Calculated properties

According to rev-vdW-DF2//r²SCAN+rVV10, the reaction O-H* + Ru(tmm)(CO)3 → O-Ru(CO)3(tmm·H)* (Ru(tmm)(CO)3 = tricarbonyl(trimethylenemethane)ruthenium) at a full inhibitor layer of benzoic acid (bound by PhCOOH + OH* → C7H5O2* + H2O; 3.4 per nm²), less one molecule per cell, on non-crystalline SiO2 with 4.1 surface OH groups per square nanometer (supercell area of 1.45 nm²) (remark: not checked against measurements; one patch of a glass that a learned potential made; the slab has a lower form) has a ΔETS (vs. separated reactants) of 1.35 eV, a reaction barrier from the adsorbed state of 2.11 eV, a shift of the transition-state energy by the inhibitor, inhibited less uninhibited surface, each at its best site of 1.11 eV and a reaction energy from the separated reactants to the adsorbed products of 0.79 eV.
According to r²SCAN+rVV10, the reaction C4H7O* + H2O → butanal + OH* at a full inhibitor layer of butanal (bound by butanal → C4H7O* + ½ H2; 5.6 per nm²) on bare TiN(100) (1.78 nm² cell) (remark: this method missed its lab check on layers' densities and losses) has a ΔETS (vs. separated reactants) of -0.37 eV and a net reaction energy with reactants and products at infinite separation and the surface annealed of -0.09 eV.
At the transition-state theory on r²SCAN+rVV10 level, the reaction HfCl4 → HfCl3* + Cl* at a full inhibitor layer of imidazole (bound by imidazole → C3H3N2* + ½ H2; 6.1 per nm²), less one molecule per cell, on bare Cu(111) surface (lateral cell area 1.48 nm², under 10 Pa of gas) (remark: not checked against measurements; the product can fall back, so it assumes a further step that takes 1 s; with estimated vibrations) shows a lg(r_net / s⁻¹) per site, competing pathways excluded, T = 150 °C of -16.7, a lg(r_net / s⁻¹) per site, competing pathways excluded, T = 250 °C of -15.8 and a lg(r_net / s⁻¹) per site, competing pathways excluded, T = 350 °C of -15.2.
At the rev-vdW-DF2//r²SCAN+rVV10 level, the reaction MoCl5 → MoCl4* + Cl* at a full inhibitor layer of phenylphosphonic acid (bound by PhPO3H2 → PC6H6O3* + ½ H2; 2.0 per nm²), less one molecule per cell, on bare W(110) surface (supercell area of 1.48 nm²) (remark: not checked against measurements; other bonds change too) shows a reaction energy from the separated reactants to the adsorbed products of -6.47 eV.
According to transition-state theory on rev-vdW-DF2//r²SCAN+rVV10, the reaction Hf(NMe2)4 → Hf(NMe2)3* + NMe2* (Hf(NMe2)4 = tetrakis(dimethylamido)hafnium) at a full inhibitor layer of butyltrihydroxysilane (bound by Si(nBu)(OH)3 → SiC4H11O3* + ½ H2; 5.1 per nm²), less one molecule per cell, on bare Ru(0001) surface (lateral cell area 1.57 nm², under 10 Pa of gas) (remark: not checked against measurements; from a constrained structure, not a true saddle; the final products' energy is unknown; the reference layer relaxed to a lower form; with estimated vibrations) has a lg(r_net / s⁻¹) per site, competing pathways excluded, T = 150 °C of -51.5, a lg(r_net / s⁻¹) per site, competing pathways excluded, T = 250 °C of -43.0 and a lg(r_net / s⁻¹) per site, competing pathways excluded, T = 350 °C of -37.1.
At the transition-state theory on HSE06-D3(BJ)//r²SCAN+rVV10 level, the reaction O-[C3H9Si]* + ZrCl4 → O-ZrCl3* + [C3H9Si]Cl at a full inhibitor layer of (dimethylamino)trimethylsilane (bound by SiMe3(NMe2) + H* → SiC3H9* + C2H7N; 2.5 per nm²) on amorphous HfO2 with 6.7 OH per nm² (1.19 nm² cell, gas at 10 Pa) (remark: not checked against measurements; one patch of a glass that a learned potential made; with estimated vibrations) shows a log10 of the rate constant from the adsorbed state in s⁻¹ at 250 °C of 0.4.
At the transition-state theory on rev-vdW-DF2//r²SCAN+rVV10 level, the reaction Cl* + Si3H8 → SiH3* + SiH2(SiH3)Cl on 2×1 reconstruction of the Si0.5Ge0.5 (100) surface terminated with one chlorine per dimerized atom (lateral cell area 1.22 nm², under 10 Pa of gas) (remark: this method missed its lab check on sticking probabilities; a lower path may exist; one random arrangement of the alloy; with estimated vibrations) shows a log10 of the rate constant from the adsorbed state in s⁻¹ at 250 °C of -5.6.
According to transition-state theory on optB88-vdW//r²SCAN+rVV10, the reaction [C4H9S]* + MoCl5 → Cl* + [C4H9S]MoCl4 at a full inhibitor layer of butanethiol (bound by BuSH + OH* → C4H9S* + H2O; 5.7 per nm²) on wurtzite CoO(0001) with 5.7 bridging OH per nm² (a model of cobalt's native oxide) (1.40 nm² cell, gas at 10 Pa) (remark: not checked against measurements; from a constrained structure, not a true saddle; its electronic state is in doubt; the top may be a constrained point on the way into the layer; this method nearly closes the oxide's gap; with estimated vibrations) has a log10 of the rate constant from the adsorbed state in s⁻¹ at 400 °C of -7.0 and a log10 of the reactive sticking coefficient at 400 °C of -17.8.
According to transition-state theory on optB88-vdW//r²SCAN+rVV10, the reaction Ta(NtBu)(NMe2)3 → Ta(NtBu)(NMe2)2* + NMe2* (Ta(NtBu)(NMe2)3 = (tert-butylimido)tris(dimethylamido)tantalum) at a full inhibitor layer of butanethiol (bound by BuSH → C4H9S* + ½ H2; 5.9 per nm²), less one molecule per cell, on bare Mo(110) surface (lateral cell area 1.54 nm², under 10 Pa of gas) (remark: not checked against measurements; from a constrained structure, not a true saddle; its electronic state is in doubt; the final products' energy is unknown; the inhibitors move aside, over an unknown barrier; with estimated vibrations) has a lg(r_net / s⁻¹) per site, competing pathways excluded, T = 150 °C of -67.2, a lg(r_net / s⁻¹) per site, competing pathways excluded, T = 250 °C of -55.5 and a lg(r_net / s⁻¹) per site, competing pathways excluded, T = 350 °C of -47.6.
According to transition-state theory on r²SCAN+rVV10, the reaction MoCl5 → MoCl4* + Cl* at a full inhibitor layer of aniline (bound by aniline + OH* → C6H6N* + H2O; 3.8 per nm²), less one molecule per cell, on disordered RuO2 layer on Ru(0001), with 3.8 OH per nm² (a model of ruthenium's native oxide) (1.57 nm² cell, gas at 10 Pa) (remark: not checked against measurements; from a constrained structure, not a true saddle; its electronic state is in doubt; one patch of a glass that a learned potential made; with estimated vibrations) has a log10 of the reverse rate constant in s⁻¹ at 400 °C of 7.9 and a log10 of the forward turnover frequency in s⁻¹ at 400 °C, neglecting the reverse reaction of 4.1.
At the r²SCAN+rVV10 level, the reaction O-H* + HfCl4 → O-HfCl3* + HCl at a full inhibitor layer of trimethoxy(propyl)silane (bound by Si(nPr)(OMe)3 + H* → SiC5H13O2* + CH4O; 2.0 per nm²) on model native oxide of W: a-WO3, 4.1 OH nm⁻² (supercell area of 1.46 nm²) (remark: an unconfirmed saddle; one patch of a glass that a learned potential made) shows an interatomic distance between the reacting hydrogen and chlorine atoms at the transition state of 2.29 Å, a reacting Hf-O distance at the transition state (shorter of two) of 2.45 Å, a longer forming-or-breaking Hf-O distance at the TS of 3.34 Å, an interatomic distance between the reacting oxygen and hydrogen atoms at the transition state of 0.98 Å and an interatomic distance between the reacting hafnium and chlorine atoms at the transition state of 2.45 Å.